formula  space group  system  experiment  functional  remark  result
BeZn4S5  I-4m2  -  -  PBEsol  -  Debye temperature (elastic) 396.1 K
orthorhombic Ti2WCuAl8  Amm2, orthorhombic  -  -  SOGGA11  -  mean density of states in a window of roughly ±0.4 eV centred on E_F 0.440 states/eV per atom
hexagonal Pt2Te  P63/mmc, hexagonal  (0001)-oriented surface, 4.3 Å thick film  -  r2SCAN+SOC  -  surface formation energy 2.13 J/m²
Li2SeO4  P4122  -  -  PBEsol  -  orientationally averaged electronic relative permittivity ε_r,∞ 3.646; long-wavelength refractive index n_∞ averaged over polarisation directions 1.910; extraordinary minus ordinary refractive index 0.088
tetragonal Fe4TiSi3  P4/mmm, tetragonal  As-for-Si substitution (AsSi) (site 1 of 3), sublattice concentration 1/12  -  r2SCAN+rVV10  -  energy of substitution 2.31 eV
orthorhombic SiTe  Cmc21, orthorhombic  -  SiTe (amorphous): optical gap 1.24 eV (mobility edge to mobility edge transition, pump-probe reflectivity)  HISS+SOC  -  calculated energy gap 1.21 eV
NbV3O8  Pm  neutral V vacancy (site 1 of 3), 24-atom cell, from the pure elements  -  PBEsol  -  ΔE_f 3.25 eV
orthorhombic NiSiSe  Pca21, orthorhombic  -  -  BEEF-vdW  doubtful: it includes the strain energy of another functional's geometry  E_form -0.24 eV atom⁻¹
orthorhombic Ru3Co2Cu  Amm2, orthorhombic  -  -  PET-OMat-S (machine-learned potential)  -  lowest optical-branch frequency at the BZ center (negative for an imaginary mode) 96.45 cm^-1
monoclinic Ti2Sn3S6Se4  C2/m, monoclinic  atomically thin sheet, 1 ML  -  HSE06+D3(BJ)  -  mean density of states in a window of roughly ±0.2 eV centred on E_F 0.138 states/eV per atom
orthorhombic In2AlNP2  Imm2, orthorhombic  (100)-oriented surface, 9.4 Å thick film  -  r²SCAN  -  surface formation energy 0.56 J/m²
CsCl-type TiRu  -  Y-for-Ru substitution (YRu), sublattice concentration 1/16  -  r²SCAN  -  lattice constant a 3.095 Å; avg. dopant–NN distance (8 neighbors) 2.798 Å; ΔV/V (per-atom volumes) 2.769 %
orthorhombic GaAl4PAs4  Imm2, orthorhombic  (010)-oriented surface, 10.0 Å thick film  -  r²SCAN  -  CBM depth below vacuum 4.34 eV
tetragonal MnFe2Al3  P4/mmm, tetragonal  -  -  PBEsol+SOC  -  mean density of states in a window of roughly ±0.2 eV centred on E_F 0.953 states/eV per atom; maximum site-projected spin moment 2.147 μB; maximum on-site orbital magnetic moment (absolute value) 0.035 μB
Fe3Pd13  Amm2  Pt substituting for Pd (site 3 of 7), 1 in 26  -  HSE06  -  mean density of states in a window of roughly ±0.4 eV centred on E_F 0.426 states/eV per atom; spin polarisation near the Fermi level -50.24 %; net spin magnetisation per cell 28.91 μB; maximum site-projected spin moment 3.825 μB
cubic MgRhSb  F-43m, cubic  (110)-oriented surface, 13.1 Å thick film  -  PBEsol  -  E_vac − E_F 4.20 eV
monoclinic HfTiS2Se2  C2/m, monoclinic  -  -  r²SCAN  doubtful: it includes the strain energy of another functional's geometry  E_form -1.54 eV atom⁻¹
GaNbO4  Pnc2  (010) surface, 4.7 Å film  -  r²SCAN  -  CBM depth below vacuum 5.01 eV
monoclinic Ta3WB4  Cm, monoclinic  -  -  RPA@r2SCAN  -  mixing energy relative to WB and TaB in the Cmcm structure -9.965 meV per atom
Ba2Pt6BSb  R-3m  neutral Ba vacancy, 30-atom cell  -  r²SCAN  -  average outward displacement of the defect's nearest neighbors -0.034 Å; maximum change in position of a host atom 0.403 Å
rhombohedral LaYAsSb  R3m, rhombohedral  (11-20)-oriented surface, 4.3 Å thick film  -  HSE12s  doubtful: it includes the strain energy of another functional's geometry  surface formation energy 0.91 J/m²
Mg2Cd2S3Se  Cm  -  -  PBEsol  -  modulus of rigidity (Hill average) 16.45 GPa; modulus of elasticity (Hill average) 44.97 GPa; Voigt-Reuss-Hill Poisson ratio ν_VRH 0.366; v_L (polycrystal) 4.526 km/s; transverse elastic wave velocity in the polycrystal 2.078 km/s
tetragonal Cs2VF4  I4/mmm, tetragonal  (100)-oriented surface, 10.6 Å thick film  -  r2SCAN+D3(BJ)-ATM  not the ground state  ionization potential (IP) 1.41 eV
orthorhombic Ta5Pt  Cmmm, orthorhombic  (100)-oriented surface, 10.0 Å thick film  -  r²SCAN  -  surface formation energy 3.01 J/m²
Ba4Cu8Te5Se3  Pm  -  -  MACE-MPA-0 (machine-learned potential)  -  E_form -0.80 eV atom⁻¹
cubic Ti6PtSn  Pm-3, cubic  Au-for-Pt substitution (AuPt), sublattice concentration 1/4  -  HISS  -  mean density of states in a window of roughly ±0.4 eV centred on E_F 0.539 states/eV per atom
rhombohedral Ba2AuP  R-3m, rhombohedral  (11-20)-oriented surface, 9.3 Å thick film  -  HSE06  -  calculated minimum vertical band gap 1.147 eV
Ti3PdAl2  Cmmm  (100) surface, 5.7 Å film  -  HSE06  -  mean density of states in a window of roughly ±0.2 eV centred on E_F 0.649 states/eV per atom
rhombohedral GaS  R-3m, rhombohedral  Ge-for-Ga substitution (GeGa), sublattice concentration 1/14  -  r2SCAN+rVV10  -  net spin magnetisation per cell 1 μB; maximum site-projected spin moment 0.168 μB
monoclinic Ta7VCr2Rh2  Cm, monoclinic  -  -  HSE06  -  mean density of states in a window of roughly ±0.4 eV centred on E_F 0.433 states/eV per atom; mixing energy relative to V4CrRh and Ta4CrRh in the Cmmm structure 29.31 meV per atom
rhombohedral InSbSnS  R3m, rhombohedral  (11-20)-oriented surface, 4.8 Å thick film  -  HSE06  -  ionization potential (IP) 5.30 eV
Ba2SrCaS4  Cmmm  -  -  HSE06  -  modulus of rigidity (Hill average) 29.97 GPa; modulus of elasticity (Hill average) 74.55 GPa; mixing energy relative to Sr3CaS4 and Ba3CaS4 in the Cmmm structure 35.19 meV per atom; Voigt-Reuss-Hill Poisson ratio ν_VRH 0.244; v_L (polycrystal) 4.860 km/s; transverse elastic wave velocity in the polycrystal 2.829 km/s